DFT results

(Zn, F) co-doped rutile TiO$_2$ with 1 Zn replacing Ti and 2 F replacing O in 16 formula units (lowest-energy configuration found, zero stress, space group C2/m, axes of the ideal rutile cell with a ≤ b) was studied in LDA (remark: the same calculation in PBEsol on the r2SCAN+rVV10 structure missed its lab check), where its optical dielectric constant ε$_{opt}$ (E ∥ a) equals 6.82, its b-axis optical permittivity equals 6.82 and its clamped-ion dielectric constant in the c direction equals 8.18.
perovskite BaTiO$_3$:La,Ga (4 La_Ba + 4 Ga_Ti per 8 f.u.) (Cc structure, single quasi-random supercell, no applied stress, pseudo-cubic axes a, b, c from shortest to longest) was studied in PBEsol on r2SCAN+rVV10 geometries (remark: this method missed its lab check), where its optical dielectric constant ε$_{opt}$ (E ∥ a) equals 5.67, its b-axis optical permittivity equals 5.67 and its clamped-ion dielectric constant in the c direction equals 5.69.
perovskite BaZrO$_3$:Hf (6 Hf_Zr per 8 f.u.) (one quasi-random cell, stress-free, space group Pmma, pseudocubic axes a ≤ b ≤ c) was studied in PBEsol (remark: the same calculation in PBEsol on the r2SCAN+rVV10 structure missed its lab check; its symmetry isn't settled), where its optical dielectric constant ε$_{opt}$ (E ∥ a) equals 4.78, its b-axis optical permittivity equals 4.78 and its clamped-ion dielectric constant in the c direction equals 4.80.
perovskite BaZrO3 with 2 Bi for Ba and 1 Ba vacancy in 8 formula units (lowest arrangement found, stress-free, space group P4mm, pseudocubic axes a ≤ b ≤ c) was studied in PBEsol (remark: the same calculation in PBEsol on the r2SCAN+rVV10 structure missed its lab check), where its optical dielectric constant ε$_{opt}$ (E ∥ a) equals 4.98, its b-axis optical permittivity equals 4.98 and its clamped-ion dielectric constant in the c direction equals 4.99.
rocksalt SrO with 4 Sr replaced by Ba in a supercell of 16 formula units (single SQS, zero stress, space group P1, pseudocubic axes with a ≤ b ≤ c) was studied in PBEsol (remark: the same calculation in PBEsol on the r2SCAN+rVV10 structure missed its lab check), where its optical dielectric constant ε$_{opt}$ (E ∥ a) equals 3.99, its b-axis optical permittivity equals 3.99 and its clamped-ion dielectric constant in the c direction equals 4.00.
anatase TiO$_2$:In,F (1 In replacing Ti, 1 F replacing O, 16-formula-unit cell) (stress-free orthorhombic cell (Pmm2), most stable ordering examined, axes of the anatase prototype with a ≤ b) was studied in PBEsol on r2SCAN+rVV10 geometries (remark: this method missed its lab check), where its optical dielectric constant ε$_{opt}$ (E ∥ a) equals 6.33, its b-axis optical permittivity equals 6.59 and its clamped-ion dielectric constant in the c direction equals 6.01.
a (001) superlattice of anatase TiO2 and ZrO2 (5 and 1 cation planes in turn, stress-free, space group C2, the ideal anatase cell's axes a ≤ b) was studied in PBEsol (remark: the same calculation in PBEsol on the r2SCAN+rVV10 structure missed its lab check), where its optical dielectric constant ε$_{opt}$ (E ∥ a) equals 6.42, its b-axis optical permittivity equals 6.42 and its clamped-ion dielectric constant in the c direction equals 5.80.
perovskite-type SrZrO$_3$ with 2 N and 1 vacancy, both on the O sublattice, per 8 formula units (lowest-energy configuration found, zero stress, space group P1, pseudocubic axes with a ≤ b ≤ c) was studied in PBEsol (remark: the same calculation in PBEsol on the r2SCAN+rVV10 structure missed its lab check), where its optical dielectric constant ε$_{opt}$ (E ∥ a) equals 4.74, its b-axis optical permittivity equals 4.92 and its clamped-ion dielectric constant in the c direction equals 5.02.